First-principles data

Q: What does rev-vdW-DF2 give for Ir(CH₂CHCH₂)(CO)₃ adsorbed on Ir(211) already carrying 7.7 CO adsorbates per square nanometre (1.82 nm² surface supercell) (remark: an adsorbed state may be short-lived; it may split as it lands)?
A: The longest C-O bond length within the adsorbate is 1.18 Å.

Q: What does rev-vdW-DF2 give for Ta(cyclo[CCHCHCHCH])(CO)4 adsorbed on N-terminated ε-TaN(10-11) (remark: an adsorbate's ring lies on the surface, and has nearly left its metal; some starts fell apart, so it may be short-lived)?
A: The longest C-O bond length within the adsorbate is 1.36 Å.